## CoFeCrO4 (P4_1, tetragonal)
r2SCAN+U results
nearest neighbours (Fe–O): 1.89 Å
nearest neighbours (Cr–O): 1.97 Å
nearest neighbours (Co–O): 2.05 Å

## La5AuS4 (C2/m, monoclinic)
r2SCAN+rVV10 results
unscreened plasma energy of free electrons: 2.48 eV
least unscreened plasma energy over polarisations: 1.93 eV
lowest plasmon: 11.90 eV
plasmonic quality −ε1/ε2 at 633 nm: 0.88
sunlight absorbed by an opaque piece: 48 %
daylight through a 10 nm film: 71 %

## LaCo4Ge4 (I4/m, tetragonal)
r2SCAN results
largest spin moment within a sphere: 1.02 μB
best other order less best altermagnet: -120 meV per magnetic atom

## P2Br4 (P-1, triclinic)
HSE06 results
theoretical least direct gap: 2.97 eV
theoretical band gap with spin-orbit coupling: 2.89 eV

## Sr4Cu3Al (Pmm2, orthorhombic)
r2SCAN results
energy of formation: -0.06 eV/atom

## Mg3Mn4S8 (C2/m, monoclinic)
r2SCAN results
resistivity times mean free path along worst axis: 67.4 ×10⁻¹⁶ Ω m²
spin polarisation of current: 100 %

## CoAlSi (F-43m, cubic)
r2SCAN results
bulk modulus: 160 GPa

## Ag5BiS4 (Pmmn, orthorhombic)
r2SCAN results
bulk over shear modulus: 3.44
longitudinal sound speed: 2.67 km/s
transverse sound speed: 1.22 km/s
mean sound speed: 1.38 km/s
Debye temperature: 147 K
minimum lattice thermal conductivity: 0.37 W/(m K)

## MgTiPtGa (F-43m, cubic)
r2SCAN results
absorption of a small sphere in water (400 to 700 nm): 14 μm²/μm³
absorption of a small sphere in water (700 to 1350 nm): 5.7 μm²/μm³

## CdBe4Te5 (I-4m2, tetragonal)
r2SCAN+rVV10 results
bulk modulus: 57 GPa

## HfNb2In (P4/mmm, tetragonal)
r2SCAN results
electrons per atom (filled shells, In 5p): 2.4
band centre from the Fermi level (filled shells, In 5p): -2.62 eV

## YNiGaAl3 (Cmcm, orthorhombic)
r2SCAN results
elastic constant (C11): 192 GPa
elastic constant (C12): 44.5 GPa
elastic constant (C13): 74.3 GPa
elastic constant (C22): 182 GPa
elastic constant (C23): 57.7 GPa
elastic constant (C33): 150 GPa

## La2Pd3Zn2 (Cmcm, orthorhombic)
r2SCAN results
resistivity times mean free path along worst axis: 22.5 ×10⁻¹⁶ Ω m²

## hexagonal YSF
r2SCAN results
electrons per atom (filled shells, Y 4d): 1.4
band centre from the valence band top (filled shells, Y 4d): -3.38 eV
electrons per atom (filled shells, S 3p): 4.8
band centre from the valence band top (filled shells, S 3p): -1.52 eV
electrons per atom (filled shells, F 2p): 5.6
band centre from the valence band top (filled shells, F 2p): -4.46 eV

## Cu2HgSnS4 (Pmn2_1, orthorhombic)
r2SCAN results
volume: 21.3 Å³/atom

## Y5Sn4 (P6_3/mcm, hexagonal)
r2SCAN results
reflectance (450 nm): 45 %
reflectance (550 nm): 48 %
reflectance (633 nm): 52 %
reflectance (650 nm): 53 %